First-principles data

* monoclinic Ag1 Au2 Rb1 S2 (space group C2/m, #12): r2SCAN+rVV10 energy above hull (E_hull) 5 meV per atom, E_coh 3.45 eV atom⁻¹, density 6.84 g/cm3, spin-orbit-corrected formation energy per atom -0.477 eV atom⁻¹
* trigonal Cl4 Mo1 (space group P-31m, #162): HSE06 hybrid DFT largest sphere-integrated Mo moment magnitude 1.30 μB
* orthorhombic Fr2 Hg1 Se2 (space group Pbam, #55): r2SCAN+rVV10 average QTAIM atomic volume of Fr 44.1 Å^3, average QTAIM atomic volume of Hg 38.6 Å^3, average QTAIM atomic volume of Se 41.4 Å^3
* rhombohedral Ba1 Cu1 O2 (space group R-3m, #166): r2SCAN meta-GGA d(log moment)/d(log volume) 0.12, bulk modulus 49.8 GPa; vs measured: Ba1 Cu1 O2 (Im-3m): bulk modulus = 114 GPa
* monoclinic Cu8 Si1 Zn2 (space group C2/m, #12): r2SCAN meta-GGA imaginary part of the interband dielectric function at 0.5 eV 93, imaginary part of the interband dielectric function at 0.75 eV 59, imaginary part of the interband dielectric function at 1 eV 30, imaginary part of the interband dielectric function at 1.25 eV 14, imaginary part of the interband dielectric function at 1.5 eV 7.5, imaginary part of the interband dielectric function at 2 eV 5.1
* trigonal F6 In2 Zr1 (space group P-3m1, #164): r2SCAN+rVV10 per-atom electron population of the occupied F(2p) states 5.5, occupied F 2p band center relative to the valence band maximum -6.15 eV
* cubic Al1 Hf1 Ir1 Ru1 (space group F-43m, #216): r2SCAN meta-GGA modulus of rigidity (G) 131 GPa, elastic modulus (E) 331 GPa, lateral contraction ratio ν 0.26, density 13.6 g/cm3, bulk modulus 231 GPa, elastic anisotropy index Aᵁ 0.00
* monoclinic S1 Se3 U2 (space group C2/m, #12): r2SCAN+rVV10 ΔE to next VB (same spin) 0.11 eV
* GdRuO3 perovskite: r2SCAN meta-GGA nearest-neighbour Ru–O distance 2.02 Å, nearest-neighbour Gd–O distance 2.27 Å
* cubic Al1 Co1 Mn1 Rh1 (space group F-43m, #216): r2SCAN meta-GGA imaginary part of the interband dielectric function at 3 eV 15, imaginary part of the interband dielectric function at 5 eV 7.0
* monoclinic K1 Na1 O8 Re2 (space group C2/m, #12): r2SCAN + spin-orbit coupling spin splitting ΔE_VB 0.00 meV, k-linear spin-splitting coefficient of the valence band 0.00 eV Å, SOC-induced conduction-band spin splitting 0.00 meV, linear spin-splitting coefficient of the conduction band 0.00 eV Å
* monoclinic Ir1 Nb1 Si1 (space group P2_1/m, #11): r2SCAN meta-GGA Fermi-level DOS projected onto Nb 4d orbitals (per eV per Nb atom) 0.71, Fermi-level DOS projected onto Ir 5d orbitals (per eV per Ir atom) 0.32, Fermi-level DOS projected onto Si 3p orbitals (per eV per Si atom) 0.076
* tetragonal Al2 Ba1 Ga2 (space group I4/mmm, #139): r2SCAN meta-GGA average QTAIM atomic volume of Ba 26.5 Å^3, average QTAIM atomic volume of Ga 26.3 Å^3, average QTAIM atomic volume of Al 18.2 Å^3
* rhombohedral Br6 Cr1 Rb3 (space group R-3c, #167): r2SCAN+U+rVV10 C11 33.2 GPa, C12 12.0 GPa, C13 8.6 GPa, C33 10.1 GPa, C44 6.2 GPa, C14 -2.4 GPa
* Ca2Ni4Ge3P (space group P4mm): r2SCAN meta-GGA atomic volume 15.8 Å^3/atom
* tetragonal Ca1 Ge1 Ir1 Si2 (space group I4mm, #107): r2SCAN meta-GGA (remark: metallic, and in good metals electrons carry most of the heat) B/G 2.80, speed of longitudinal sound waves 4.97 km s⁻¹, transverse sound velocity 2.44 km s⁻¹, mean sound speed 2.74 km s⁻¹, Debye temperature (Θ_D) 312 K, minimum lattice thermal conductivity 0.80 W/(m·K)
* rhombohedral Ba1 Ir1 Sb2 (space group R-3m, #166): r2SCAN+rVV10 average QTAIM atomic volume of Ba 27.8 Å^3, average QTAIM atomic volume of Ir 25.4 Å^3, average QTAIM atomic volume of Sb 27.3 Å^3
* Ag3In (space group I4/mmm): r2SCAN meta-GGA shortest Ag–Ag bond length 2.96 Å, nearest-neighbour Ag–In distance 2.96 Å
* orthorhombic As1 Ga1 Y2 (space group Cmcm, #63): r2SCAN meta-GGA absorption cross section per unit volume of a small sphere in water from 400 to 700 nm 13 μm²/μm³, absorption cross section per unit volume of a small sphere in water from 700 to 1350 nm 6.9 μm²/μm³
* orthorhombic Br8 Pu1 Tl3 (space group C222, #21): r2SCAN+rVV10 E_f -1.09 eV atom⁻¹
* Ca2Pd6Sn (space group P-3m1): r2SCAN meta-GGA mean interband ε″ (800–2500 nm) 33
* triclinic Cu1 F6 H1 Rb1 (space group P1, #1): r2SCAN meta-GGA atomic volume 14.5 Å^3/atom
* RbUBr6 (space group R-3): r2SCAN+rVV10 U-projected spin moment magnitude from a calculation with spin-orbit coupling 1.09 μB
* monoclinic N3 Ta32 (space group P2/m, #10): r2SCAN meta-GGA per-atom electron population of the occupied Ta(5d) states 4.0, mean energy of the filled tantalum 5d states measured from the Fermi level -1.84 eV, per-atom electron population of the occupied N(2p) states 4.0, mean energy of the filled nitrogen 2p states measured from the Fermi level -6.15 eV
* Ag4TeSe5 (space group I4/m): r2SCAN meta-GGA imaginary part of the interband dielectric function at 3 eV 8.9, imaginary part of the interband dielectric function at 5 eV 7.4
* tetragonal Bi1 Sc3 Te2 (space group I4/mmm, #139): r2SCAN+rVV10 E_f -1.16 eV atom⁻¹
* monoclinic Ag2 Cd1 F8 Ga1 (space group P2/m, #10): r2SCAN shifted to the HSE06 gap b-axis refractive index at 589 nm 1.11, refractive index n at 29° from [100] (λ = 589 nm) 1.55, RI at 589 nm (33° from the c axis) 1.70
* cubic Ga1 S4 Ti2 (space group Fd-3m, #227): r2SCAN meta-GGA principal component of the electric field gradient at the gallium site 0.55 ×10²¹ V/m², gallium electric field gradient (EFG) asymmetry parameter 0.00, modulus of the gallium nuclear quadrupole coupling e²Qq/h 2.29 MHz, Ga NQR frequency ν_NQR (highest line) 1.14 MHz, principal component of the electric field gradient at the titanium site -1.86 ×10²¹ V/m², titanium electric field gradient (EFG) asymmetry parameter 0.26
* rhombohedral Ba1 Ga2 Mg2 Sr2 (space group R-3m, #166): r2SCAN meta-GGA CIE L* 77, a* 2, CIELAB yellow-blue coordinate b* 2, chroma C* 3
* monoclinic Mg5 N5 Pa1 (space group C2/m, #12): r2SCAN meta-GGA nearest-neighbour Mg–N distance 2.08 Å, nearest-neighbour Pa–N distance 2.22 Å
* monoclinic Cr2 Fe1 O8 Tl1 (space group C2/m, #12): r2SCAN+U shifted to the HSE06 gap refractive index at 589 nm for light polarized along a 2.32, RI (λ = 589 nm, ⊥ ab plane) 2.37, b-axis refractive index at 589 nm 2.43
* TbSF (space group P4/nmm): r2SCAN meta-GGA electron density-of-states effective mass 0.43 m_0, conduction band effective density of states N_c at 300 K 7.2e+18 cm⁻³, ΔE to next CB 1.59 eV, m_h* 0.65 m_0, effective hole mass for density of states calculations 1.8 m_0, VB effective density of states at 300 K 6.1e+19 cm⁻³